Computed values

r2SCAN+rVV10 predicts that a rhombohedral RbDyO2(0001)/rhombohedral Al4C3(0001) junction has a work of separation of 0.231 J/m^2, a shortest nearest-neighbor distance across the interface of 3.76 angstrom and a dipole-induced potential shift at the interface of -0.968 eV.
r2SCAN+rVV10 gives an orthorhombic FeSe2(010)/orthorhombic Ca2Si(100) junction a work of separation of 2.07 J/m^2, a shortest nearest-neighbor distance across the interface of 2.47 angstrom and a dipole-induced potential shift at the interface of 3.16 eV.